First-principles data

1. alpha-Al$_{2}$O$_{3}$, $\mathrm{Pd_{Al}}$, charge -1, spin 1, about C3 symmetry, nucleus: O with 4 Al at 1.82 to 2.01 Å, 4.22 Å from the atom with the most spin, mean of 3 alike: HSE06 (remark: the sign means little, as η is near 1) quadrupole coupling eQVzz/h of ¹⁷O 2.18 MHz, field-gradient asymmetry η 0.91
2. m-HfO$_{2}$, $\mathrm{Ta_{Hf}}$–$\mathrm{C_{O}}$ complex, charge 0, spin 1/2, on the O site with 4 Hf at a mean 2.20 Å, about C1 symmetry, nucleus: O with 4 Hf at 2.14 to 2.23 Å, 2.75 Å from the atom with the most spin: r2SCAN on HSE06 geometries (remark: this charge is never the stable one) quadrupole coupling eQVzz/h of ¹⁷O -0.69 MHz, net spin on the atom (in its Voronoi cell) 0.020 electrons
3. monoclinic ZrO2 (P21/c), Nb on Zr's site next to a vacancy of O, charge 0, spin 1/2, on the O site with 4 Zr at a mean 2.21 Å, about C1 symmetry, nucleus: O with 1 Nb at 2.04 Å and 2 Zr at 2.07 to 2.14 Å, 2.04 Å from the atom with the most spin: PBEsol on HSE06 geometries (remark: the sign means little, as η is near 1) quadrupole coupling eQVzz/h of ¹⁷O -1.32 MHz
4. ZrHfO$_{4}$ (Pc), $\mathrm{Au_{Hf}}$, polar orthorhombic phase, Hf and Zr in alternate (001) planes, charge -2, spin 1/2, about C1 symmetry, nucleus: O with 1 Hf at 2.14 Å, 2 Zr at 2.15 to 2.23 Å and 1 Au at 2.24 Å, 2.24 Å from the atom with the most spin: r2SCAN on HSE06 geometries quadrupole coupling eQVzz/h of ¹⁷O -2.02 MHz, net spin on the atom (in its Voronoi cell) 0.093 electrons